First-principles data

## H/Si(110) (H-capped everywhere but the reacting site), band of the Si-H stretch of SiH bonded to three Si (2 modes per cell) at the reacting site before the step Si2H5* → SiH* + SiH4(g) (at two bonded surface atoms (Si-Si2H5 and Si-H)), slab model with a cell area of 1.3 nm²
r2SCAN+rVV10 results
lowest harmonic frequency in the band: 2152 cm^-1
highest harmonic frequency in the band: 2170 cm^-1

## amorphous SiO₂ surface model (OH coverage = 4.1 nm⁻²), band of the N-C stretch of CH3 bonded to N (mixed with the C-C stretch of CH3 bonded to C; the lower in wavenumber of 2 such; 2 modes per cell) at the reacting site before the step O-H* + O-Hf(NEtMe)3* → (O)2Hf(NEtMe)2* + HNEtMe (earlier: Hf(NEtMe)4 binds at O-H and loses NEtMe as HNEtMe), slab model with a cell area of 1.5 nm²
r2SCAN+rVV10 results
remark: such values missed their lab check in r2SCAN+rVV10; one small patch, and a learned potential made the glass
lowest harmonic frequency in the band: 1005 cm^-1
highest harmonic frequency in the band: 1027 cm^-1
harmonic wavenumber ν̃ probed by a surface-normal electric field: 1025 cm^-1
ν̃_harm for in-plane polarised light: 1006 cm^-1

## β-Si₃N₄(0001) with 6.0 NH₂/nm² and 6.0 NH/nm², band of the symmetric N-H stretch of weakly hydrogen-bonded NH2 bonded to Si (the higher in wavenumber of 2 such; 3 modes per cell) at the reacting site after the step N-H* + MoCl5 → N-MoCl4* + HCl, slab model with a cell area of 1.5 nm²
r2SCAN+rVV10 results
remark: such values missed their lab check in r2SCAN+rVV10; the product may have lower forms
lowest harmonic frequency in the band: 3505 cm^-1
highest harmonic frequency in the band: 3535 cm^-1